[MACE-MPA-0 (machine-learned potential)] LuScO3 (R-3, No. 148): energy relative to the ordered R32 structure = -6.053 meV atom⁻¹
[LDA] AlGaO3 (R3c, No. 161) (remark: doubtful: it includes the strain energy of another functional's geometry): energy relative to the ordered R32 structure = -8.460 meV atom⁻¹